First-principles data

RuCl(CO)3* + AlH3Cl* → RuHCl(CO)3* + AlH2Cl* on RuAl(110) (Al/Ru termination) by RPBE//rev-vdW-DF2 (remark: further bonds break past the saddle) -> activation barrier from reactants adsorbed at infinite separation 0.49 eV
the reaction Si3H8* + F* → SiH3SiH2SiH2* + HF* on Si/Ti-terminated C54-TiSi2(131) (axes a < b < c) by rev-vdW-DF2 (remark: this method missed its lab check; only an estimate, as no saddle converged; further bonds break past the saddle) -> activation barrier from reactants adsorbed at infinite separation 1.96 eV
reaction Hf(N(CH3)2)4* + H* → Hf(N(CH3)2)3* + HN(CH3)2* on Si-terminated HfSi(210) (axes b < c < a) by rev-vdW-DF2 (remark: this method missed its lab check; the saddle is only one stage's, and another may be higher; DFT didn't follow the whole path) -> activation barrier from reactants adsorbed at infinite separation 1.03 eV
CH3OH* + Cl* → CH3O* + HCl* on Mo(321) (7.2 Cl/nm² precoverage), 1.11 nm² of surface per periodic cell by RPBE//rev-vdW-DF2 (remark: the barrier may be too high, as the path starts above the reactants' lowest state) -> activation barrier from reactants adsorbed at infinite separation 1.18 eV, activation barrier for the back reaction starting from separately adsorbed products 0.55 eV
cyclo[CH(O)CHCHCH2CHCH]* + O* → cyclo[CH(O)CHCHCHCHCH]* + OH* on Ir(100) by RPBE//rev-vdW-DF2 -> activation barrier from reactants adsorbed at infinite separation 1.07 eV
CH3C(O)2CHC(O)O* + O* -> CH3C(O)2CC(O)O* + OH* on Rh (100) by optB88-vdW//rev-vdW-DF2 (remark: the same calculation in rev-vdW-DF2 missed its lab check) -> activation barrier from reactants adsorbed at infinite separation 1.74 eV
reaction ZrCpCl2* + Al(CH3)2Cl2* → Zr(CH3)CpCl2* + Al(CH3)Cl2* on Al-terminated D023-ZrAl3(110) by rev-vdW-DF2 (remark: this method missed its lab check) -> activation barrier from reactants adsorbed at infinite separation 1.65 eV
reaction Ru(CH2CHCH2)2(cod)* + O* → Ru(CH2CHCH2)(CH2CCH2)(cod)* + OH* on Ru(0001) precovered with 7.5 O per nm², 1.59 nm² cell, cod: 1,5-cyclooctadiene by rev-vdW-DF2 (remark: this method missed its lab check on clean surfaces' barriers) -> activation barrier from reactants adsorbed at infinite separation 1.56 eV
the reaction NH2* + O* → NH* + OH* on Mo/Si-terminated tetragonal MoSi2(110) by r²SCAN+rVV10//rev-vdW-DF2 (remark: the same calculation in rev-vdW-DF2 missed its lab check) -> activation barrier from reactants adsorbed at infinite separation 1.01 eV
the reaction MoBr4* + SiCl3* → MoBr3* + SiBrCl3* on Si-terminated Mo5Si3(110) by RPBE//rev-vdW-DF2 (remark: the path's real top is probably higher; only an estimate, as no saddle converged) -> activation barrier from reactants adsorbed at infinite separation 0.51 eV